First-principles data

According to DFT-HSE06, the Zr_Ga defect in gallium arsenide (charge 0, spin 1/2, about D2 symmetry, nucleus: Zr with 4 As at 2.61 Å, part of the defect and with the most spin) (remark: not checked against measurements) has a quadrupole coupling eQVzz/h of ⁹¹Zr of -29.3 MHz and a field-gradient asymmetry η of 0.24.

According to DFT-PBEsol, the band of the O-H stretch of OH bonded to Hf (the highest in wavenumber of 3 such; one mode per cell) at the reacting site before the step Hf-O-H* + Ti(OMe)4 → Hf-O-Ti(OMe)3* + MeOH (earlier: HfCl4 binds at O-H and loses Cl as HCl, then H2O replaces the grafted group's Cl with OH, releasing HCl (three times)) on α-cristobalite SiO2(101) with 4.9 single silanols per nm² (1.6 nm² cell) has a mean length of the stretching bonds of 0.964 Å.

At the DFT-HSE06 level, F_O–Zn_Al in alpha-alumina (R-3c) (most stable geometry for each charge state) (remark: the supercell may bias an open shell's anisotropy; not checked against measurements) shows a transition level above the valence band top at a hydrostatic volume change of -1.5% (+1/0) of 0.532 eV, a transition level above the valence band top at a hydrostatic volume change of +1.5% (+1/0) of 0.585 eV, a transition level above the valence band top at +2% biaxial strain in the (001) plane (+1/0) of 0.477 eV, a transition level above the valence band top at -1% strain under uniaxial stress along [100] in the most favourable orientation (+1/0) of 0.546 eV and a transition level above the valence band top at +1% strain under uniaxial stress along [100] in the most favourable orientation (+1/0) of 0.547 eV.

At the DFT-r2SCAN level, an O atom (bonded to 3 Ga; 3.47 Å from the defect) at interstitial H (charge +1; as a hydroxyl; nearest metals Ga at 2.4 Å, Ga at 2.5 Å, In at 2.7 Å, Ga at 2.9 Å and Ga at 3.0 Å) in amorphous multicomponent oxide with In, Ga and Zn cations in a mole ratio of 2:3:1 (remark: such values missed their lab check; a learned potential made the glass) shows a quadrupole coupling C_Q of ¹⁷O of 3.97 MHz and a field-gradient asymmetry η of 0.67.

At the DFT-r2SCAN level, V_O–V_Sc in cubic scandium oxide (Ia-3) (net charge -3, on the scandium lattice site with 6 Sc–O bonds of 2.12 Å) (remark: such values missed their lab check) shows an initial-state O 1s binding-energy shift from the perfect crystal (mean over 2 atoms 2.4 Å from the defect's centre) of -1.29 eV, an initial-state O 1s binding-energy shift from the perfect crystal (mean over 2 atoms 2.8 Å from the defect's centre) of -1.31 eV, an initial-state O 1s binding-energy shift from the perfect crystal (one atom 3.2 Å from the defect's centre) of -0.54 eV, an initial-state O 1s binding-energy shift from the perfect crystal (one atom 3.3 Å from the defect's centre) of -0.64 eV, an initial-state O 1s binding-energy shift from the perfect crystal (one atom 3.4 Å from the defect's centre, the lower in value of 2 sorts there) of -1.31 eV and an initial-state O 1s binding-energy shift from the perfect crystal (one atom 3.4 Å from the defect's centre, the higher in value of 2 sorts there) of -0.60 eV.

According to RPBE, a lone Sn adatom at a step of Rh(100) whose edge runs along a close-packed row (remark: the same calculation in r2SCAN+rVV10 missed its lab check on barriers) has a hopping barrier on the upper terrace of 0.637 eV, a hopping barrier along the step's foot of 0.446 eV, a barrier for descending the step by a hop, from its upper edge of 0.913 eV, a Ehrlich-Schwoebel barrier by a hop (descent saddle less terrace saddle) of 0.350 eV, a barrier for descending the step by exchange, from its upper edge of 1.205 eV and a Ehrlich-Schwoebel barrier by exchange (descent saddle less terrace saddle) of 0.642 eV.

At the HSE06 on r²SCAN+rVV10 geometries level, polar orthorhombic (Pca21) ZrO2 with Ba on 6.25% of the cation sites and Nb on 12.5% of the cation sites (σ = 0, Zr26Nb4Ba2O64 SQS (one configuration), homogeneous P reversal through P4_2/nmc) (remark: not checked against measurements) shows a switching barrier of 21.1 meV per formula unit.

According to RPBE, F diffusion along the Σ3 (110) twist grain boundary in bcc Mo (remark: the same calculation in r2SCAN missed its lab check) has an activation energy including any defect formation (along [1-12]) of 0.70 eV, an activation energy including any defect formation (along [1-1-1]) of 0.79 eV, an activation energy in the easiest direction minus the bulk's of -0.01 eV and an activation energy in the easiest direction minus the bulk's, plus the segregation energy of -0.70 eV.